Computed values

When the neutral Al vacancy (V$_{Al}$) (site 2 of 5) in Al$_{5}$GaInP$_{7}$ in R3m (calculated in a cell of 42 atoms) is calculated with r²SCAN, the theoretical E$_{LUMO}$ − E$_{HOMO}$ is 0.000 eV.
We ran HSE06 on a (0 1 0)-oriented LiCs$_{2}$Sb surface in Cmcm (17.5-Å-thick slab) and found that its specific surface energy is 0.4 J m⁻².
We ran HSE06 on a (11$\bar{2}$0)-oriented Zn$_{2}$Cd$_{2}$MgSe$_{5}$ surface in R3m (4.1-Å-thick slab) and found that its theoretical lowest direct bandgap is 3.175 eV.
We ran BEEF-vdW on a (0 1 0)-oriented AlZnZr$_{2}$ surface in Amm2 (6.7-Å-thick slab) and found that its density of states within about 0.2 eV of the Fermi energy is 1.008 states/eV per atom.
When Ti substituting for Mo in TaMoAs2 in P-3m1 (1 in 9) is calculated with r²SCAN, the lattice parameter a is 3.366 Å, the cell parameter along the c axis is 6.832 Å, the average distance from the impurity site to the 6 nearest atoms is 2.556 Å and the change in average atomic volume is 0.232 %.
We ran PBEsol+DMFT on CoAg in P-3m1 and found that its largest screened d-shell local moment in the paramagnetic phase is 1.537 μ_B and its largest instantaneous d-electron local moment is 1.846 μ_B.
We ran PBEsol on a Te-for-Se substitution (Te$_{Se}$) (next to 4 Ca) in MgCa$_{2}$BaSe$_{4}$ in Cmcm (site fraction 1/16) and found that its ΔE$_{sub}$ is 0.6 eV.
When the (11-20) surface of Co4Cu3 in R-3m (4.9 Å film) is calculated with PBEsol, the density of states within about 0.2 eV of the Fermi energy is 0.876 states/eV per atom, the spin polarisation in the vicinity of the Fermi level is -55.49 % and the maximum local spin moment is 1.845 μ_B.